r2SCAN predicts that rhombohedral NbCoSi (R-3m) has a ρ of 6.593 g/cm^3, a nearest-neighbor distance averaged over all atoms of 2.398 Å, a lattice parameter a of 3.832 Å, a lattice parameter c of 21.38 Å and a mean Nb-site bond distance (CN = 10) of 2.745 Å.
PBEsol predicts that rhombohedral Sn3O (R32) has a ρ of 7.028 g/cm^3, a nearest-neighbor distance averaged over all atoms of 2.319 Å, a lattice parameter a of 6.230 Å, a lattice parameter c of 31.39 Å and a mean Sn-site bond distance (CN = 2) of 2.594 Å.
HSE06 predicts that tetragonal Al7NSb6 (I-4m2) has a ρ of 4.345 g/cm^3, a nearest-neighbor distance averaged over all atoms of 2.532 Å, a lattice parameter a of 4.181 Å, a lattice parameter c of 40.81 Å and a mean N-site bond distance (CN = 4) of 2.173 Å.
Measurements on Sc (P63/mmc) find a density of 2.985 g/cm³ (hcp) and a = 3.31 Å (hexagonal). PBEsol predicts that hcp Sc (P63/mmc) has a ρ of 3.157 g/cm^3, a nearest-neighbor distance averaged over all atoms of 3.168 Å, a lattice parameter a of 3.279 Å, a lattice parameter c of 5.080 Å and a first-shell ⟨d⟩ at the Sc site of 3.168 Å.
r2SCAN gives orthorhombic Sc2GeSe (Fmmm) a ρ of 4.792 g/cm^3, a nearest-neighbor distance averaged over all atoms of 2.722 Å, a lattice parameter a of 7.783 Å, a cell length b of 11.01 Å and a lattice parameter c of 15.62 Å.
r2SCAN predicts that MnB2SiO6 (R-3) has a ρ of 3.854 g/cm^3, a nearest-neighbor distance averaged over all atoms of 1.502 Å, a lattice parameter a of 4.546 Å, a lattice parameter c of 14.49 Å and a mean Mn-site bond distance (CN = 6) of 2.219 Å.
r2SCAN+rVV10 gives orthorhombic Sn2Te (Cmcm) a ρ of 5.587 g/cm^3, a nearest-neighbor distance averaged over all atoms of 2.802 Å, a lattice parameter a of 4.691 Å, a cell length b of 21.12 Å, a lattice parameter c of 4.380 Å and a mean Sn-site bond distance (CN = 4) of 2.820 Å.
r2SCAN gives MgCoCu2B (P4/mmm) a ρ of 6.213 g/cm^3, a nearest-neighbor distance averaged over all atoms of 2.097 Å, a lattice parameter a of 3.940 Å, a lattice parameter c of 3.807 Å and a mean Cu-site bond distance (CN = 2) of 1.970 Å.
r2SCAN predicts that orthorhombic Ru2PtAgAl6 (Amm2) has a ρ of 7.761 g/cm^3, a nearest-neighbor distance averaged over all atoms of 2.590 Å, a lattice parameter a of 4.479 Å, a cell length b of 4.479 Å, a lattice parameter c of 14.23 Å and a mean Pt-site bond distance (CN = 14) of 2.855 Å.
r2SCAN gives Sn2S (P63/mmc) a ρ of 6.105 g/cm^3, a nearest-neighbor distance averaged over all atoms of 2.829 Å, a lattice parameter a of 3.549 Å, a lattice parameter c of 13.44 Å and a mean Sn-site bond distance (CN = 3) of 2.829 Å.
HSE06 gives Zn2TeSO8 (P-4m2) a ρ of 2.550 g/cm^3, a nearest-neighbor distance averaged over all atoms of 1.667 Å, a lattice parameter a of 5.785 Å, a lattice parameter c of 8.140 Å and a mean Zn-site bond distance (CN = 4) of 1.929 Å.
r2SCAN+rVV10 gives rhombohedral H4PbNCl3 (R3) a ρ of 3.197 g/cm^3, a nearest-neighbor distance averaged over all atoms of 1.630 Å, a lattice parameter a of 7.471 Å and a mean Pb-site bond distance (CN = 3) of 2.829 Å.